DFT results

crystal & space group & system & functional & result \\
\hline
monoclinic AgTiO(AsO₄) & #15 & (111̄)-oriented surface, O-terminated, with Ti beneath, from the bulk band edges & r2SCAN meta-GGA & electron affinity 4.4 eV \\
ZrNBr & R-3m & Al on Zr's site, in the growth that favours it most & r²SCAN+rVV10 with HSE06 band edges & formation energy at the VBM for charge state +2 2.24 eV; formation energy at the VBM for charge state -1 3.43 eV \\
CaAgVO4 & Pnma & (010) surface, ending in O over CaAgVO2, from the bulk band edges & HSE06 hybrid DFT & E_vac − E_VBM 7.1 eV \\
trigonal SrZn₂P₂(0001) surface & #164 & Zn-terminated, with P beneath & r2SCAN meta-GGA & change in distance of the outermost Zn atoms from the slab midplane on relaxation -0.22 Å \\